monoclinic Ga3In3Zn2Sr2 (space group C2) | DFT (r2SCAN) | formation energy -0.41 eV/atom
Fr3KBrCl3 (space group Amm2) | DFT-PBEsol | formation energy -1.88 eV/atom
TaNb3Ru2 (space group Amm2) | r²SCAN+D3(BJ)-ATM+SOC | formation energy -0.26 eV/atom
hexagonal Al3CuY3Si2 (space group P-62m) | DFT (LDA) (remark: doubtful: it includes the strain energy of another functional's geometry) | formation energy -0.70 eV/atom